Computed values

Compound; Space group; Functional; Lowest optical phonon frequency at Γ (imaginary shown as negative) [cm⁻¹]
ordered PtGe₀.₂₅Si₀.₇₅; No. 36; PET-OMAD-S (machine-learned potential); 11.94